GaEt3 adsorbed on Si(100)-(2×1), with one F on each dimer atom, coverage 0.85 per nm², reacted: split into GaC4H10F (with F from the surface, unbound) and C2H5 (on Si), 1 Ga-C bond opened by HSE06-D3//r²SCAN+rVV10 (remark: not checked against measurements; other products may be lower) → E<sub>ads</sub> for reactive adsorption from the gas phase (negative if exothermic) -1.66 eV
CoCp(CO)2 adsorbed on dried amorphous SiO2, with strained, exposed Si and 1.4 free OH per nm², coverage 0.69 per nm², reacted: its Co on 1 Si, 1 of its C on 1 O, inserted into a surface bond, and in the surface 1 Si-O bond opened by RPBE-D3//r²SCAN+rVV10 (remark: the same calculation in r2SCAN+rVV10 missed its lab check; one small patch, and a learned potential made the glass; the surface is metastable, as it has a lower form; other products may be lower) → E<sub>ads</sub> for reactive adsorption from the gas phase (negative if exothermic) -1.06 eV